{"formula": "LiNb2O4H", "sg": "#166", "xc": "DFT-r2SCAN", "shear modulus [GPa]": 84, "Young's modulus [GPa]": 220}
{"formula": "NiPt2Zn", "sg": "P4/mmm", "xc": "DFT-r2SCAN", "shear modulus [GPa]": 78, "Young's modulus [GPa]": 208}
{"formula": "V-Mo-Tc compound VMoTc2", "sg": "#225", "xc": "DFT-r2SCAN", "shear modulus [GPa]": 128, "Young's modulus [GPa]": 332}
{"formula": "RbHfZr4O2N4", "sg": "#187", "xc": "DFT-r2SCAN", "shear modulus [GPa]": 107, "Young's modulus [GPa]": 271}
{"formula": "titanium tantalum aluminum carbide (Ti2TaAl2C2)", "sg": "#166", "xc": "DFT-r2SCAN", "shear modulus [GPa]": 45, "Young's modulus [GPa]": 124}
{"formula": "La10C2O3N5", "sg": "#12", "xc": "r2SCAN+rVV10", "shear modulus [GPa]": 66, "Young's modulus [GPa]": 168}
{"formula": "yttrium actinium scandium oxide (YAc8Sc7O24)", "sg": "#2", "xc": "DFT-r2SCAN", "shear modulus [GPa]": 82, "Young's modulus [GPa]": 209}
{"formula": "calcium cadmium oxide (Ca3CdO4)", "sg": "#221", "xc": "DFT-r2SCAN", "shear modulus [GPa]": 76, "Young's modulus [GPa]": 189}
{"formula": "LaCu3", "sg": "Immm", "xc": "r2SCAN+rVV10", "shear modulus [GPa]": 26, "Young's modulus [GPa]": 72}
{"formula": "lithium zinc indium sulfide (LiZn3InS5)", "sg": "#1", "xc": "DFT-r2SCAN", "shear modulus [GPa]": 27, "Young's modulus [GPa]": 71}
{"formula": "HgAl2GeAs4", "sg": "#121", "xc": "r2SCAN+rVV10", "shear modulus [GPa]": 38, "Young's modulus [GPa]": 97}
{"formula": "CsGd2AlTa2O10", "sg": "#14", "xc": "r2SCAN+rVV10", "shear modulus [GPa]": 62, "Young's modulus [GPa]": 154}
{"formula": "V-Ni-Al compound V3Ni10Al", "sg": "#12", "xc": "DFT-r2SCAN", "shear modulus [GPa]": 94, "Young's modulus [GPa]": 247}
{"formula": "ordered Cs0.5K1.5SiAs2", "sg": "#8", "xc": "r2SCAN+rVV10", "shear modulus [GPa]": 9, "Young's modulus [GPa]": 24}
{"formula": "ordered IrSbTe0.5S0.5", "sg": "#4", "xc": "r2SCAN+rVV10", "shear modulus [GPa]": 75, "Young's modulus [GPa]": 191}
{"formula": "Hf3SiO8", "sg": "#215", "xc": "r2SCAN+rVV10", "shear modulus [GPa]": 103, "Young's modulus [GPa]": 272}
{"formula": "K2CuV2O6(O2)", "sg": "#4", "xc": "r2SCAN+U", "shear modulus [GPa]": 15, "Young's modulus [GPa]": 40}
{"formula": "magnesium tungsten nitride (MgWN2)", "sg": "#187", "xc": "DFT-r2SCAN", "shear modulus [GPa]": 204, "Young's modulus [GPa]": 491}
{"formula": "Lu6WO12", "sg": "R-3", "xc": "DFT-r2SCAN", "shear modulus [GPa]": 75, "Young's modulus [GPa]": 196}
{"formula": "La22EuThCu24Bi32", "sg": "#82", "xc": "r2SCAN+rVV10", "shear modulus [GPa]": 47, "Young's modulus [GPa]": 116}
{"formula": "rhenium gallium silicide (ReGaSi)", "sg": "#129", "xc": "DFT-r2SCAN", "shear modulus [GPa]": 171, "Young's modulus [GPa]": 408}
{"formula": "potassium metasilicate (K2SiO3)", "sg": "#64", "xc": "DFT-r2SCAN", "shear modulus [GPa]": 27, "Young's modulus [GPa]": 67}
{"formula": "Mn-Pt-Al compound Mn3Pt4Al", "sg": "#139", "xc": "DFT-r2SCAN", "shear modulus [GPa]": 87, "Young's modulus [GPa]": 226}
{"formula": "barium lanthanum oxide (Ba2LaO3)", "sg": "#71", "xc": "DFT-r2SCAN", "shear modulus [GPa]": 45, "Young's modulus [GPa]": 115}